{"compound": "NiSi", "space_group": "Pnma", "system": "B trapped at a vacancy of Si", "method": "RPBE on rescaled r2SCAN geometries", "remark": "not checked against measurements", "common logarithm of the vacancy content per matrix atom that puts half of the B in B–vacancy complexes at 100 °C": -30.1, "common logarithm of the vacancy content per matrix atom that puts half of the B in B–vacancy complexes at 400 °C": -17.0, "common logarithm of the vacancy content per matrix atom that puts half of the B in B–vacancy complexes at 800 °C": -10.9}
{"compound": "orthorhombic RhSi (rhodium silicide)", "space_group": "Pnma", "system": "V_Rh–B complex", "method": "r2SCAN+rVV10 on rescaled r2SCAN geometries", "remark": "not checked against measurements", "common logarithm of the vacancy content per matrix atom that puts half of the B in B–vacancy complexes at 100 °C": -8.4, "common logarithm of the vacancy content per matrix atom that puts half of the B in B–vacancy complexes at 400 °C": -4.9, "common logarithm of the vacancy content per matrix atom that puts half of the B in B–vacancy complexes at 800 °C": -3.3}
{"compound": "orthorhombic TiSi (titanium monosilicide)", "space_group": "Pnma", "system": "V_Si–B complex", "method": "RPBE on rescaled r2SCAN geometries", "remark": "not checked against measurements", "common logarithm of the vacancy content per matrix atom that puts half of the B in B–vacancy complexes at 100 °C": -46.1, "common logarithm of the vacancy content per matrix atom that puts half of the B in B–vacancy complexes at 400 °C": -25.9, "common logarithm of the vacancy content per matrix atom that puts half of the B in B–vacancy complexes at 800 °C": -16.5}
{"compound": "Co", "space_group": "P63/mmc", "system": "B trapped at a vacancy, ferromagnetic", "method": "PBEsol on rescaled RPBE geometries", "remark": "not checked against measurements", "common logarithm of the vacancy content per matrix atom that puts half of the B in B–vacancy complexes at 100 °C": -30.2, "common logarithm of the vacancy content per matrix atom that puts half of the B in B–vacancy complexes at 400 °C": -17.6, "common logarithm of the vacancy content per matrix atom that puts half of the B in B–vacancy complexes at 800 °C": -11.8}
{"compound": "RuSi", "space_group": "Pm-3m", "system": "B trapped at a vacancy of Ru", "method": "r2SCAN", "remark": "not checked against measurements", "common logarithm of the vacancy content per matrix atom that puts half of the B in B–vacancy complexes at 100 °C": -10.7, "common logarithm of the vacancy content per matrix atom that puts half of the B in B–vacancy complexes at 400 °C": -6.5, "common logarithm of the vacancy content per matrix atom that puts half of the B in B–vacancy complexes at 800 °C": -4.5}
{"compound": "cubic Pt (platinum)", "space_group": "Fm3̄m", "system": "bound vacancy–boron pair", "method": "r2SCAN+rVV10 on rescaled r2SCAN geometries", "remark": "not checked against measurements; run without spin, though r2SCAN would give the crystal moments", "common logarithm of the vacancy content per matrix atom that puts half of the B in B–vacancy complexes at 100 °C": -4.2, "common logarithm of the vacancy content per matrix atom that puts half of the B in B–vacancy complexes at 400 °C": -2.7, "common logarithm of the vacancy content per matrix atom that puts half of the B in B–vacancy complexes at 800 °C": -2.0}
{"compound": "Ni3Al", "space_group": "Pm-3m", "system": "B trapped at a vacancy of Ni", "method": "r2SCAN+rVV10 on rescaled r2SCAN geometries", "remark": "not checked against measurements; run without spin, though r2SCAN would give the crystal moments", "common logarithm of the vacancy content per matrix atom that puts half of the B in B–vacancy complexes at 100 °C": -8.1, "common logarithm of the vacancy content per matrix atom that puts half of the B in B–vacancy complexes at 400 °C": -5.0, "common logarithm of the vacancy content per matrix atom that puts half of the B in B–vacancy complexes at 800 °C": -3.6}
{"compound": "cubic Al₃Sc (scandium trialuminide)", "space_group": "Pm3̄m", "system": "V_Sc–B complex", "method": "RPBE on rescaled r2SCAN geometries", "remark": "not checked against measurements; a site further from the vacancy may bind it more", "common logarithm of the vacancy content per matrix atom that puts half of the B in B–vacancy complexes at 100 °C": -0.8, "common logarithm of the vacancy content per matrix atom that puts half of the B in B–vacancy complexes at 400 °C": -1.0, "common logarithm of the vacancy content per matrix atom that puts half of the B in B–vacancy complexes at 800 °C": -1.1}